With HSE06, we obtain for the Ge_Al-Ge_Al associate in wurtzite AlN (charge +1, spin 1/2, about Cs symmetry, nucleus: N with 2 Ge at 1.82 to 2.20 Å and 2 Al at 1.87 Å, 2.2 Å from the atom with the most spin) (remark: this charge is never the stable one) a principal ¹⁴N hyperfine value (smallest in size) of 108 MHz, a principal ¹⁴N hyperfine value (middle in size) of 108 MHz, a principal ¹⁴N hyperfine value (largest in size) of 138 MHz and a core-polarization part of the isotropic ¹⁴N hyperfine coupling of -8.03 MHz. Calculations on the Mg_Ga-Al_Ga associate in wurtzite GaN (space group P63mc) (charge 0, spin 1/2, about C1 symmetry, nucleus: N with 3 Ga at 1.90 to 1.91 Å and 1 Mg at 2.04 Å, 3.34 Å from the atom with the most spin) with HSE06 (remark: may not be the lowest state of this charge; not fully relaxed; the cell is far too small for this state) yield a principal ¹⁴N hyperfine value (smallest in size) of -1.02 MHz, a principal ¹⁴N hyperfine value (middle in size) of -1.03 MHz, a principal ¹⁴N hyperfine value (largest in size) of 4.04 MHz and a core-polarization part of the isotropic ¹⁴N hyperfine coupling of -1.69 MHz. Calculations on the H_i-Mg_B associate in cubic BN (charge +1, spin 1/2, about Cs symmetry, nucleus: N with 4 B at 1.55 to 1.57 Å, 2.36 Å from the atom with the most spin, mean of 2 alike) with HSE06 (remark: probably depends on the cell's size) yield a principal ¹⁴N hyperfine value (smallest in size) of -0.29 MHz, a principal ¹⁴N hyperfine value (middle in size) of -0.34 MHz, a principal ¹⁴N hyperfine value (largest in size) of 11.6 MHz and a core-polarization part of the isotropic ¹⁴N hyperfine coupling of -3.90 MHz.